| Compound | Space group | Case | Theory | Remark | Result |
|---|---|---|---|---|---|
| BaNi0.25Co0.75O3 | P63/mmc | random alloy | r2SCAN+U | - | formation energy -1.9 eV/atom |
| Ag2BeSiTe4 | #82 | - | r2SCAN+rVV10 | - | hull distance 4 meV/atom; E_coh per atom 3.31 eV/atom; D_calc 5.74 g/cm^3; formation enthalpy with spin-orbit coupling -0.165 eV/atom |
| CrO | #66 | (110)-oriented surface, a half-occupied layer of Cr termination above CrO2 | r2SCAN+U | - | outward relaxation of surface Cr atoms relative to the slab center -0.85 Å |
| In2Te3 | #109 | Te self-interstitial, at the defect's most favorable μ limit | r2SCAN+rVV10 with HSE06 band edges | further charges may be stable | formation energy in the 0 charge state with the Fermi level at the valence band maximum 0.31 eV; formation energy in the -1 charge state with the Fermi level at the valence band maximum 1.95 eV; formation energy in the -2 charge state with the Fermi level at the valence band maximum 3.29 eV |